VP(10-10) (P6_3/mmc) on top of CaO(100) (Fm-3m) by r²SCAN+rVV10 → shortest distance across 2.89 Å, interface dipole 1.02 eV